Simulation summary

We ran r²SCANh on Al2In2NPAs2 (space group Amm2) (remark: doubtful: it includes the strain energy of another functional's geometry) and found that its excess enthalpy over a mechanical mixture of Amm2 Al<sub>4</sub>NPAs<sub>2</sub> and Amm2 In<sub>4</sub>NPAs<sub>2</sub> is -13.92 meV/atom.